First-principles data

Task: estimate the r2SCAN+rVV10 result for C₂₄H₃₂N₆NiO₁₂ (space group P1̄, triclinic).
Answer: electron occupation of the 2p subshell per carbon atom 2.4, VBM-referenced center of mass of the occupied C 2p partial DOS -5.93 eV, electron occupation of the 2p subshell per oxygen atom 4.7 and VBM-referenced center of mass of the occupied O 2p partial DOS -4.26 eV